Calculations on Ti5Mo (space group Cmmm) with r²SCAN yield a density of states within about 0.2 eV of the Fermi energy of 1.276 states/eV per atom. Calculations on Ba₁₀CaLa (space group I4/mmm, #139) with rMS-RPBEl yield a cell volume per atom of 62.7 Å^3/atom. With DFT-LDA, we obtain for VWSe₃Te (space group P3m1, #156) a total magnetic moment per atom of 0.12 μ_B/atom. With r²SCAN+SOC, we obtain for ZrIn3 (space group Fmmm) a density of states within about 0.4 eV of the Fermi energy of 0.361 states/eV per atom. Calculations on ErCu₄Zn (space group F4̄3m, #216) with PET-OMat-S (machine-learned potential) yield a polycrystalline longitudinal sound velocity of 4.197 km s⁻¹, an aggregate shear-wave velocity VS of 2.222 km s⁻¹ and a ΘD (elastic) of 302.3 K. With GGA-PBEsol, we obtain for LaZnGe (space group Imma, #74) a polycrystalline longitudinal sound velocity of 4.416 km s⁻¹, an aggregate shear-wave velocity VS of 2.546 km s⁻¹ and a ΘD (elastic) of 298.2 K. With vdW-DF2, we obtain for Au₂CdSiS₄ (space group Pmn2₁, #31) a cell volume per atom of 25.3 Å^3/atom. Calculations on TaV₂W₃C₃ (space group P3m1, #156) (on the lattice of TaNb2W3C3) with r²SCAN yield a ρ(300 K) of 21.9 μΩ-cm.